| Compound | Symmetry | Functional | Computed energy band gap [eV] |
|---|---|---|---|
| TaAs | Pnma | HSE12 | 0.00 |
| ordered In0.25Al0.75P | No. 38 | GW (G0W0 from LDA) | 2.08 |